| Compound | System | Theory | Length of the new B-Si bond in the product [Å] |
|---|---|---|---|
| Si(100)-(2×1), with one H on each dimer atom | reaction Si-H* + BMe3 → Si-BMe2* + CH4 (ligand exchange on a hydrogen-ended surface), 1.18 nm² cell | r²SCAN+rVV10 | 2.03 |